{"compound": "BeCN2", "space_group": "#119", "method": "DFT (PBEsol)", "remark": "without LO-TO splitting", "maximum zone-center phonon frequency (no LO-TO splitting) [cm^-1]": 2155}
{"compound": "LiSO3F", "space_group": "C2/m", "system": "-0.75% biaxial strain in the (001) plane", "method": "rVV10", "remark": "without LO-TO splitting", "maximum zone-center phonon frequency (no LO-TO splitting) [cm^-1]": 1264}
{"compound": "Ir2CuZn intermetallic", "space_group": "#99", "system": "ε = +1.5% along [100], all other strain components zero", "method": "r2SCAN meta-GGA", "remark": "without LO-TO splitting", "maximum zone-center phonon frequency (no LO-TO splitting) [cm^-1]": 216}
{"compound": "LiMgBO3", "space_group": "#2", "system": "using the LiCdBO3 cell parameters", "method": "r2SCAN meta-GGA", "remark": "without LO-TO splitting", "maximum zone-center phonon frequency (no LO-TO splitting) [cm^-1]": 1233}
{"compound": "scandium indium yttrium nitride Sc2InYN4", "space_group": "#166", "method": "DFT (PBEsol)", "remark": "without LO-TO splitting", "maximum zone-center phonon frequency (no LO-TO splitting) [cm^-1]": 611}
{"compound": "hafnium niobium carbide HfNbC2", "space_group": "#187", "method": "MACE-MPA-0 (machine-learned potential)", "remark": "without LO-TO splitting", "maximum zone-center phonon frequency (no LO-TO splitting) [cm^-1]": 499}
{"compound": "lead magnesium selenide Pb3MgSe4", "space_group": "#123", "method": "DFT (PBEsol)", "remark": "without LO-TO splitting", "maximum zone-center phonon frequency (no LO-TO splitting) [cm^-1]": 217}
{"compound": "HfPtO4", "space_group": "I41md", "system": "on the lattice of GePtO4", "method": "DFT (PBEsol)", "remark": "without LO-TO splitting", "maximum zone-center phonon frequency (no LO-TO splitting) [cm^-1]": 953}
{"compound": "Sc2InAlN4", "space_group": "Cmmm", "method": "DFT-LDA", "remark": "without LO-TO splitting", "maximum zone-center phonon frequency (no LO-TO splitting) [cm^-1]": 673}
{"compound": "BaSrZnSi", "space_group": "R3m", "method": "PET-OMat-S (machine-learned potential)", "remark": "without LO-TO splitting", "maximum zone-center phonon frequency (no LO-TO splitting) [cm^-1]": 276}
{"compound": "GaB3N4", "space_group": "#6", "system": "using the ScB3N4 cell parameters", "method": "HSE06 hybrid DFT", "remark": "without LO-TO splitting", "maximum zone-center phonon frequency (no LO-TO splitting) [cm^-1]": 1179}
{"compound": "Zr3Sc3Ru2Pd4 intermetallic", "space_group": "#139", "method": "HSE06 hybrid DFT", "remark": "without LO-TO splitting", "maximum zone-center phonon frequency (no LO-TO splitting) [cm^-1]": 272}
{"compound": "tin germanide SnGe5", "space_group": "#186", "method": "DFT (PBEsol)", "remark": "without LO-TO splitting", "maximum zone-center phonon frequency (no LO-TO splitting) [cm^-1]": 271}
{"compound": "niobium oxide NbO", "space_group": "#221", "method": "HSE06 hybrid DFT", "remark": "without LO-TO splitting", "maximum zone-center phonon frequency (no LO-TO splitting) [cm^-1]": 512}
{"compound": "BaCoS2O8", "space_group": "C2/m", "method": "PET-OMat-S (machine-learned potential)", "remark": "without LO-TO splitting", "maximum zone-center phonon frequency (no LO-TO splitting) [cm^-1]": 1152}
{"compound": "Ti5NbC3N3", "space_group": "#156", "method": "DFT (PBEsol)", "remark": "without LO-TO splitting", "maximum zone-center phonon frequency (no LO-TO splitting) [cm^-1]": 695}
{"compound": "MgNbOsGa", "space_group": "F-43m", "method": "PET-MAD-S 1.6+D3(BJ) (machine-learned potential)", "remark": "without LO-TO splitting", "maximum zone-center phonon frequency (no LO-TO splitting) [cm^-1]": 334}
{"compound": "strontium bismuth hafnium oxide SrBi2HfO6", "space_group": "#146", "method": "HISS", "remark": "without LO-TO splitting", "maximum zone-center phonon frequency (no LO-TO splitting) [cm^-1]": 668}
{"compound": "ordered In0.5Al0.5P0.25As0.75", "space_group": "#156", "system": "+2.4% equibiaxial strain in (10-10)", "method": "HSE06 hybrid DFT", "remark": "without LO-TO splitting", "maximum zone-center phonon frequency (no LO-TO splitting) [cm^-1]": 408}
{"compound": "CaAg2 intermetallic", "space_group": "#74", "system": "-3% equibiaxial strain in (010)", "method": "r2SCAN meta-GGA", "remark": "without LO-TO splitting", "maximum zone-center phonon frequency (no LO-TO splitting) [cm^-1]": 185}
{"compound": "SbGa2Al3As6", "space_group": "P3m1", "method": "DFT (PBEsol)", "remark": "without LO-TO splitting", "maximum zone-center phonon frequency (no LO-TO splitting) [cm^-1]": 355}
{"compound": "RuAsTe", "space_group": "#14", "method": "DFT (PBEsol)", "remark": "without LO-TO splitting", "maximum zone-center phonon frequency (no LO-TO splitting) [cm^-1]": 302}
{"compound": "Pb7Sn3 intermetallic", "space_group": "#12", "system": "using the In7Sn3 cell parameters", "method": "r2SCAN meta-GGA", "remark": "without LO-TO splitting", "maximum zone-center phonon frequency (no LO-TO splitting) [cm^-1]": 103}
{"compound": "Ni2CuAl intermetallic", "space_group": "#139", "system": "ε_biax = +1% in the (001) plane, all other strains zero", "method": "r2SCAN meta-GGA", "remark": "without LO-TO splitting", "maximum zone-center phonon frequency (no LO-TO splitting) [cm^-1]": 324}
{"compound": "Nb6PtAg intermetallic", "space_group": "#200", "method": "PET-OMAD-S (machine-learned potential)", "remark": "without LO-TO splitting", "maximum zone-center phonon frequency (no LO-TO splitting) [cm^-1]": 243}
{"compound": "cesium tin hydride CsSnH", "space_group": "#40", "system": "[010]–[100] shear strain: +2.25%", "method": "PET-MAD-S 1.6 (machine-learned potential)", "remark": "without LO-TO splitting", "maximum zone-center phonon frequency (no LO-TO splitting) [cm^-1]": 1593}
{"compound": "aluminum sulfide AlS", "space_group": "#194", "system": "using the GaS cell parameters", "method": "DFT-LDA", "remark": "without LO-TO splitting", "maximum zone-center phonon frequency (no LO-TO splitting) [cm^-1]": 499}
{"compound": "NiCuIn intermetallic", "space_group": "#216", "method": "HSE06 hybrid DFT", "remark": "without LO-TO splitting", "maximum zone-center phonon frequency (no LO-TO splitting) [cm^-1]": 212}
{"compound": "ordered Cs0.5K0.5AsO2", "space_group": "#5", "system": "using the CsKSb2O4 cell parameters", "method": "r2SCAN meta-GGA", "remark": "without LO-TO splitting", "maximum zone-center phonon frequency (no LO-TO splitting) [cm^-1]": 710}
{"compound": "Ga3AlN4", "space_group": "P-43m", "system": "+2.4% biaxial strain in the (001) plane", "method": "DFT (PBEsol)", "remark": "without LO-TO splitting", "maximum zone-center phonon frequency (no LO-TO splitting) [cm^-1]": 678}
{"compound": "ordered Ga0.4Al0.6As", "space_group": "#44", "method": "DFT (PBEsol)", "remark": "without LO-TO splitting", "maximum zone-center phonon frequency (no LO-TO splitting) [cm^-1]": 360}
{"compound": "Zr5Co intermetallic", "space_group": "#123", "method": "EAM (force field)", "remark": "without LO-TO splitting", "maximum zone-center phonon frequency (no LO-TO splitting) [cm^-1]": 211}